| formula | case | method | remark | stable charge across the gap of Si [e] |
|---|---|---|---|---|
| nitrided SiO<sub>2</sub> on Si(001) | Si dangling bond (backed by three Si, a model of the Pb1 centre) with added F near the interface, at a depth of 0.6 Å in the Si from interface 2 | HISS | one site in one model; shallow levels aren't counted; a lower structure may be missing | 0.00 |